compound	system	method	remark	¹H isotropic hyperfine coupling constant [MHz]	¹H HFCC (smallest-magnitude principal component) [MHz]	principal value of A(¹H) with the second-largest magnitude [MHz]	strongest principal hyperfine coupling to the hydrogen-1 nucleus [MHz]
a-InGaZnO$_4$ (cooling rate 3 K/ps)	H atom (neighbours Ga at 1.61 Å (which has 3 O), In at 2.02 Å (4 O); nearest O at 2.40 and 2.51 Å) at an O vacancy with one H 4.1 Å away (charge 0; as H on metal; the missing O was bonded to 1 In, 1 Ga and 1 Zn; the metals nearest to the vacant site are In at 2.2 Å, Zn at 2.3 Å, In at 2.5 Å, Zn at 2.5 Å and Zn at 3.2 Å)	HSE06 on r2SCAN geometries	not checked against measurements; a learned potential made the glass; the structure isn't a minimum in HSE06; it may ionize in a larger cell; this form is never the stable one in HSE06	12.7	11.4	11.9	14.6